DFT results

| Compound | Case | Functional | Remark | ¹⁷⁷Hf Fermi contact hyperfine interaction [MHz] | b(¹⁷⁷Hf) in A∥ = a + 2b [MHz] |
|---|---|---|---|---|---|
| baddeleyite-type HfO$_2$ | substitutional Al impurity at the Hf site neighboring the H interstitial, charge -1, spin 1/2, about C1 symmetry, nucleus: Hf with 7 O at 2.05 to 2.36 Å and 1 H at 2.56 Å, with the most spin | DD-PBE0 on HSE06 geometries | hardly checked against measurements for such a metal; this charge is never the stable one; the orbital term is left out, and may be large; the isotropic part lacks core polarization | -15.0 | 6.88 |